Simulation summary

With rev-vdW-DF2, we obtain for BI(ads) on Mo(110) (remark: some starts fell apart, so it may be short-lived) a shortest B–Mo bond length between adsorbate and surface of 2.10 Å, a shortest I–Mo bond length between adsorbate and surface of 2.92 Å and a length of the B–I bond in the adsorbed state of 2.23 Å.